{"formula": "reaction Ti(CH3)CpCl2* + H* → TiCpCl2* + CH4* on Al-terminated Al3Ti(110)", "xc": "rev-vdW-DF2", "remark": "the barrier may be far too high, as the path may not begin at the reactant's lowest pose", "stretched Ti-C bond length in the TS geometry (bond breaking) [Å]": 2.36, "carbon-hydrogen distance in the activated complex (bond being formed) [Å]": 1.52, "ν‡ (magnitude of the imaginary frequency, fixed slab) [cm^-1]": 952, "total net Bader charge of the adsorbed species in the TS geometry [e]": -1.18, "zero-point energy correction to the forward activation energy [eV]": 0.07}
{"formula": "reaction Ti(CH3)* + H* → Ti* + CH4* on Al-terminated γ-TiAl(110)", "xc": "rev-vdW-DF2", "remark": "the saddle is only one stage's, and another may be higher; DFT didn't follow the whole path", "stretched Ti-C bond length in the TS geometry (bond breaking) [Å]": 2.12, "carbon-hydrogen distance in the activated complex (bond being formed) [Å]": 1.54, "ν‡ (magnitude of the imaginary frequency, fixed slab) [cm^-1]": 991, "total net Bader charge of the adsorbed species in the TS geometry [e]": 0.23, "zero-point energy correction to the forward activation energy [eV]": -0.03}
{"formula": "reaction TiCpCl3* → TiCl3* + (Cp)* on Si-terminated TiSi(210) (axes b < c < a)", "xc": "rev-vdW-DF2", "remark": "DFT didn't follow the whole path", "stretched Ti-C bond length in the TS geometry (bond breaking) [Å]": 2.28, "ν‡ (magnitude of the imaginary frequency, fixed slab) [cm^-1]": 102, "total net Bader charge of the adsorbed species in the TS geometry [e]": -0.78, "zero-point energy correction to the forward activation energy [eV]": -0.07}
{"formula": "reaction Ti(NH3)Cp2* → Ti(NH3)(Cp)* + (Cp)* on N/Ti-terminated TiN(100)", "xc": "rev-vdW-DF2", "remark": "DFT didn't follow the whole path", "stretched Ti-C bond length in the TS geometry (bond breaking) [Å]": 3.75, "ν‡ (magnitude of the imaginary frequency, fixed slab) [cm^-1]": 119, "total net Bader charge of the adsorbed species in the TS geometry [e]": -0.08, "zero-point energy correction to the forward activation energy [eV]": -0.02}